According to transition-state theory on r2SCAN+rVV10, the reaction Ru(tmm)(CO)3 → Ru(tmm)(CO)2* + CO* (Ru(tmm)(CO)3 = tricarbonyl(trimethylenemethane)ruthenium) at a full inhibitor layer of benzaldehyde (bound by benzaldehyde → benzaldehyde*; 2.2 per nm²), less one molecule per cell, on bare TiN(100) (1.78 nm² cell, gas at 10 Pa) (remark: not checked against measurements; a higher saddle may lie on the way; from a constrained structure, not a true saddle; the product can fall back, so it assumes a further step that takes 1 s; with estimated vibrations) has a log10 of the net rate per site in s⁻¹, ignoring competing reactions (150 °C) of -3.6, a log10 of the net rate per site in s⁻¹, ignoring competing reactions (250 °C) of -5.5 and a log10 of the net rate per site in s⁻¹, ignoring competing reactions (350 °C) of -6.8.

At the transition-state theory on r2SCAN+rVV10 level, the reaction C5H9O2* + H2O → tBuCOOH + OH* at a full inhibitor layer of pivalic acid (bound by tBuCOOH → C5H9O2* + ½ H2; 3.8 per nm²) on bare Ru(0001) (1.57 nm² cell, gas at 10 Pa) (remark: this method missed its lab check on layers' densities and losses; with estimated vibrations) shows a log10 of the reaction probability per collision (250 °C) of -7.8.